Computed values

r2SCAN+U predicts that F2 Fe2 O12 P3 Sr2 in P$\bar{1}$ has a second-order elastic constant C$_{11}$ of 89.7 GPa, a second-order elastic constant C$_{12}$ of 38.0 GPa, a second-order elastic constant C$_{13}$ of 46.1 GPa, a second-order elastic constant C$_{22}$ of 136 GPa, a second-order elastic constant C$_{23}$ of 54.4 GPa and a second-order elastic constant C$_{33}$ of 153 GPa.
r2SCAN predicts that Ca1 Ni2 P1 Si1 in P4/nmm has a V/N of 14.3 Å^3/atom.
r2SCAN+rVV10 shifted to the HSE06 gap predicts that K4 Se8 Tb3 Tm1 in R$\bar{3}$m has a refractive index at 589 nm (E ⊥ c) of 2.49 and a RI at 589 nm (along c) of 2.31.
r2SCAN + SOC predicts that tetragonal CdP$_{2}$ has a spin-orbit-induced spin splitting in the valence band of 22 meV and a conduction band spin-splitting energy of 2 meV.
r2SCAN shifted to the HSE06 gap gives Au4SiP8 in I41/a a refractive index at 589 nm (E ⊥ c) of 5.13 and a RI at 589 nm (along c) of 5.01.
r2SCAN+U gives F6 Tl2 V1 Zn1 in Fm$\bar{3}$m a V-site μ$_{spin}$ magnitude (incl. SOC) of 2.30 Bohr magnetons and a net spin magnetic moment including spin–orbit interaction of 3.00 μB per formula unit.
r2SCAN predicts that Nb2 Rh1 V3 in P6$_{3}$/mmc has a Fermi-level DOS projected onto Nb 4d orbitals (per eV per Nb atom) of 0.81, a Fermi-level DOS projected onto V 3d orbitals (per eV per V atom) of 0.98 and a Fermi-level DOS projected onto Rh 4d orbitals (per eV per Rh atom) of 0.62.
r2SCAN+rVV10 predicts that ordered Mg$_{0.25}$Cd$_{0.5}$Zn$_{0.25}$Se in I$\bar{4}$ has a second-order elastic constant C$_{11}$ of 70.2 GPa, a second-order elastic constant C$_{12}$ of 49.4 GPa, a second-order elastic constant C$_{13}$ of 49.1 GPa, a second-order elastic constant C$_{33}$ of 69.5 GPa, a second-order elastic constant C$_{44}$ of 25.9 GPa and a second-order elastic constant C$_{66}$ of 26.4 GPa.
r2SCAN+rVV10 predicts that Bi2 Fr1 In1 in C2/c has a Bi-site V$_{zz}$ of 48.4 ×10²¹ V/m², a η of the EFG at Bi of 0.52, an absolute value of eQV_zz/h at the bismuth nucleus of 494 MHz and a Bi NQR frequency ν$_{NQR}$ (highest line) of 80.6 MHz.
HSE06 predicts that RhRuS4 in P21/c has a largest unsigned sphere-projected magnetic moment among rhodium sites of 0.57 Bohr magnetons.
r2SCAN predicts that Cs4Zn3F10 in Cmce has a band gap pressure coefficient of 92.0 meV/GPa, a theoretical derivative of the band gap with respect to ln V of -3.55 eV, a theoretical logarithmic volume derivative of the minimum direct bandgap of -3.63 eV and an incompressibility K of 38.6 GPa.
r2SCAN predicts that Cs1 Mn1 O4 in Pnma has a mean Cs Bader volume of 34.0 Å³, a mean Mn Bader volume of 7.2 Å³ and a mean O Bader volume of 18.1 Å³.
r2SCAN gives B2 Eu1 F8 in C2/m a nearest-neighbour bond length d(B–F) of 1.39 angstrom and a nearest-neighbour bond length d(Eu–F) of 2.53 angstrom.
r2SCAN predicts that Hf3 Nb1 Pd2 in P4/mmm has an energy width ΔE of the hyperbolic window of 0.00 eV and an average imaginary part of the interband relative permittivity (800–2500 nm) of 43.
r2SCAN gives Cu2NiGeS4 in C2 a Ni-site V$_{zz}$ of 5.53 ×10²¹ V/m², a η of the EFG at Ni of 0.64, an absolute value of eQV_zz/h at the nickel nucleus of 21.7 MHz and a Ni NQR frequency ν$_{NQR}$ (highest line) of 11.5 MHz.
r2SCAN+rVV10 predicts that Dy2 Se6 Tl2 Zr1 in C2/m has a m$_{e}$*[010] of 0.36 m0, a m$_{e}$* (15° from a*) of 1.3 m0 and an electron effective mass at 15° from the c axis of 3.0 m0.
r2SCAN predicts that Au2 Ga1 Sn8 in C2/m has an Au 5d electron count per atom (filled states) of 9.6, a barycentre of the filled part of the Au 5d band referenced to the Fermi energy of -5.29 eV, a Ga 4s electron count per atom (filled states) of 1.3, a barycentre of the filled part of the Ga 4s band referenced to the Fermi energy of -6.27 eV, a Ga 4p electron count per atom (filled states) of 2.1 and a barycentre of the filled part of the Ga 4p band referenced to the Fermi energy of -4.41 eV.
r2SCAN gives Ag2 Ca1 Se4 Te1 in Imma a nearest-neighbour bond length d(Ag–Se) of 2.82 angstrom, a nearest-neighbour bond length d(Te–Se) of 2.84 angstrom and a nearest-neighbour bond length d(Ca–Se) of 2.92 angstrom.
r2SCAN predicts that B3 H12 Na1 Zn1 in P2$_{1}$/c has an absolute value of eQV_zz/h at the zinc nucleus of 21.1 MHz and a Zn NQR frequency ν$_{NQR}$ (highest line) of 6.19 MHz.
r2SCAN+rVV10 gives Br6 Cs2 H2 Hg1 in C2/m a V/N of 31.2 Å^3/atom.
r2SCAN+U gives Be2 Cu1 F6 in C2/c a net magnetic moment μ of 0.00 μB per atom.
r2SCAN gives Sc3Ag in Immm a V/N of 22.2 Å^3/atom.
r2SCAN predicts that orthorhombic BaSiO$_{3}$ has an electron density-of-states effective mass of 0.44 m0, a 300 K effective density of conduction-band states N$_{C}$ of 7.4e+18 per cm³, an E$_{CB2}$ − E$_{CB1}$ of 1.00 eV, a hole effective mass of 6.1 m0, a m*$_{DOS}$,h of 10 m0 and an effective DOS N$_{v}$ (T = 300 K) of 8.3e+20 per cm³.
r2SCAN gives Co1 In3 Sc4 in P4/mmm an In 5p electron count per atom (filled states) of 2.5 and a barycentre of the filled part of the In 5p band referenced to the Fermi energy of -2.57 eV.
r2SCAN gives In4 Mg1 Pd2 Y1 in Amm2 an Y-site V$_{zz}$ of 7.60 ×10²¹ V/m², a η of the EFG at Y of 0.78, a Mg-site V$_{zz}$ of -1.09 ×10²¹ V/m², a η of the EFG at Mg of 0.75, an absolute value of eQV_zz/h at the magnesium nucleus of 5.24 MHz and a Mg NQR frequency ν$_{NQR}$ (highest line) of 1.44 MHz.
r2SCAN gives Cu1 In1 Rh1 Sc1 in F$\bar{4}$3m an average QTAIM charge of Sc of 1.57 e, an average QTAIM charge of Rh of -1.30 e, an average QTAIM charge of Cu of -0.46 e and an average QTAIM charge of In of 0.18 e.
r2SCAN+rVV10 predicts that Cl8 K1 Np1 Sn2 in P$\bar{1}$ has a net magnetic moment μ of 0.33 μB per atom.
r2SCAN gives 151Eu Mössbauer spectroscopy of layered perovskite Na$_{2}$Eu$_{2}$Ti$_{3}$O$_{10}$ a Eu isomer shift δ (vs. EuF$_{3}$) of -2.4 mm/s.
r2SCAN gives V2RuB2 in Cmmm an absolute value of eQV_zz/h at the ruthenium nucleus of 32.2 MHz, a Ru NQR frequency ν$_{NQR}$ (highest line) of 8.69 MHz, a B-site V$_{zz}$ of -0.06 ×10²¹ V/m², a η of the EFG at B of 0.29, an absolute value of eQV_zz/h at the boron nucleus of 0.054 MHz and a B NQR frequency ν$_{NQR}$ (highest line) of 0.028 MHz.
r2SCAN gives Ga4 Mg3 Rh2 in C2/m an unscreened plasma frequency of 5.80 eV, an rms electron group velocity at E$_{F}$ of 7.83 ×10⁵ m/s, a resistivity–mean free path product (ρλ) of 12.0 ×10⁻¹⁶ Ω m², a minimum plasma frequency of 4.54 eV, a maximum Drude plasma frequency of 6.65 eV and a ρλ product along the best axis of 9.19 ×10⁻¹⁶ Ω m².
r2SCAN gives Heusler LiAg$_{2}$Sn a nearest-neighbour bond length d(Ag–Sn) of 2.87 angstrom and a nearest-neighbour bond length d(Li–Ag) of 2.87 angstrom.
r2SCAN gives EuMn2As2 in P-3m1 a reflectance at 450 nm of 37 %, a reflectance at 550 nm of 35 %, a reflectance at 633 nm of 36 % and a reflectance at 650 nm of 37 %.